Simulation summary

Task: estimate the r2SCAN+rVV10 result for SiH2Cl2 adsorbed on bare IrO2(110) (coverage 0.83 per nm², intact) (remark: the thin slab distorts; at best metastable, as a reacted form is lower in r2SCAN+rVV10).
Answer: d<sub>min</sub>(Cl_ads-Ir_surf) 2.43 angstrom, largest adsorption-induced change in Si-Cl bond length 0.053 angstrom and largest adsorption-induced change in Si-H bond length -0.016 angstrom